Simulation summary

According to BEEF-vdW, a neutral tellurium-site vacancy (v_Te) (site 2 of 8) in trigonal WMo2VTe8 (tungsten molybdenum vanadium telluride) [P3m1] (36-atom cell, from the pure elements) (remark: doubtful: it includes the strain energy of another functional's geometry) has a ΔE_f of 1.90 eV.

At the PBEsol level, a neutral Na vacancy in NaAcFeH6 [P3m1] (54-atom cell, from the pure elements) shows a ΔE_f of 1.43 eV.

According to LDA, a neutral scandium-on-platinum antisite defect (Sc_Pt) (next to 12 Pt) in cubic Sc-Pt compound ScPt7 [Fm-3m] (32-atom cell, Sc-rich) (remark: doubtful: it includes the strain energy of another functional's geometry) has a ΔE_f of -4.75 eV.

At the MACE-MPA-0 (machine-learned potential) level, a neutral aluminum self-interstitial (Al_i) in orthorhombic Ga6AlAsSb6 [Imm2] (28-atom cell, from the pure elements) shows a ΔE_f of 1.53 eV.

At the PBEsol level, a neutral Ge vacancy in Mg2RhAl4Ge2 [C2/m] (36-atom cell, from the pure elements) shows a ΔE_f of 1.66 eV.

At the r2SCAN+D3(BJ) level, a neutral S-on-W antisite (next to 4 S and 2 Se) in W2S3Se [Pc] (48-atom cell, from the pure elements) shows a ΔE_f of 5.74 eV.

At the r2SCAN level, a neutral Ti-on-Pd antisite (next to 10 Pd and 2 Ti) in TiPd7 [Fm-3m] (32-atom cell, Ti-rich) shows a ΔE_f of -2.07 eV.

At the PBEsol level, a neutral silver-on-scandium antisite defect (Ag_Sc) in tetragonal Mg-Sc-Ag-Zn compound Mg2Sc2Ag3Zn [P-4m2] (32-atom cell, from the pure elements) shows a ΔE_f of 1.19 eV.

According to MACE-MPA-0 (machine-learned potential), a neutral hydrogen interstitial (H_i) in rhombohedral Pd3S8 (palladium sulfide) [R-3] (33-atom cell, S-rich) has a ΔE_f of 0.25 eV.

According to r2SCAN+D4+SOC, a neutral gallium-on-antimony antisite defect (Ga_Sb) (next to 2 Al and 2 Ga) in orthorhombic Ga5Al2As3Sb4 [Imm2] (28-atom cell, from the pure elements) (remark: doubtful: it includes the strain energy of another functional's geometry) has a ΔE_f of 1.63 eV.

According to optB88-vdW, a neutral aluminum-site vacancy (V_Al) (site 2 of 3) in triclinic CaAl3Ge (calcium aluminum germanide) [P1] (25-atom cell, from the pure elements) (remark: doubtful: it includes the strain energy of another functional's geometry) has a ΔE_f of 0.05 eV.

According to PBEsol, a neutral manganese-on-copper antisite defect (Mn_Cu) (4-fold site) in monoclinic MnCu2O5 (manganese copper oxide) [C2/m] (32-atom cell, from the pure elements) (remark: doubtful) has a ΔE_f of -2.90 eV.